We ran r2SCAN+SOC on SnIn3Cu4 (No. 25) and found that its density of states within about 0.4 eV of the Fermi level is 0.304 states/eV per atom.

We ran SCAN on BiSc2Te (No. 166) and found that its density of states within about 0.4 eV of the Fermi level is 0.572 states/eV per atom.

We ran DFT (r2SCAN) on Fe substituting for Ni (Fe_{Ni}) (site 3 of 4) in Ni4Pt3 (No. 160) (25% Fe substitution) and found that its density of states within about 0.4 eV of the Fermi level is 0.879 states/eV per atom, its spin polarisation near the Fermi level is -55.61 %, its net spin moment of the cell is 6.246 μB and its largest spin moment on one atom is 3.051 μB.

When a neutral Au vacancy (next to 8 Al and 3 Au) in CoAu3Al6 (P3m1) (40-atom cell) is calculated with HISS, the density of states within about 0.4 eV of the Fermi level is 0.173 states/eV per atom.

We ran DFT (PBEsol) on Pd4WMo (No. 59) and found that its density of states within about 0.4 eV of the Fermi level is 0.601 states/eV per atom.

We ran r2SCAN-L on Br substituting for S (site 7 of 8) in HfNbSn2S8 (P3m1) (1 in 24) (remark: doubtful: the cells may differ in a second way, such as a distortion that only some of them made, so their differences needn't come from the stated change) and found that its density of states within about 0.4 eV of the Fermi level is 0.305 states/eV per atom.

We ran DFT (PBEsol) on B substituting for N (B_{N}) (site 3 of 3) in HfSc4N5 (No. 71) (20% B substitution) and found that its density of states within about 0.4 eV of the Fermi level is 0.297 states/eV per atom.

When BaAu2AlSn (P4/nmm) is calculated with DFT (PBEsol), the density of states within about 0.4 eV of the Fermi level is 0.478 states/eV per atom.

We ran HISS on SnTi2Mg (No. 123) and found that its density of states within about 0.4 eV of the Fermi level is 0.551 states/eV per atom, its shear modulus (Hill average) is 69.03 GPa, its Young's modulus (Hill average) is 168.4 GPa, its elastic constant C11 is 166.3 GPa, its elastic constant C12 is 71.09 GPa and its elastic constant C13 is 68.31 GPa.

When a neutral C interstitial (C_{i}) in Zr4Hf3N7 (No. 12) (42-atom simulation cell) is calculated with DFT (PBEsol), the density of states within about 0.4 eV of the Fermi level is 0.292 states/eV per atom.

When a neutral Pt-on-Ni antisite defect (Pt_{Ni}) (site 1 of 4) in Ni4Pt2FeMn (No. 25) (32-atom simulation cell) is calculated with DFT (PBEsol), the density of states within about 0.4 eV of the Fermi level is 0.786 states/eV per atom, the spin polarisation near the Fermi level is -14.80 %, the net spin moment of the cell is 38.34 μB and the largest spin moment on one atom is 3.475 μB.

When AlWNb6 (No. 200) is calculated with OFR2, the density of states within about 0.4 eV of the Fermi level is 0.846 states/eV per atom.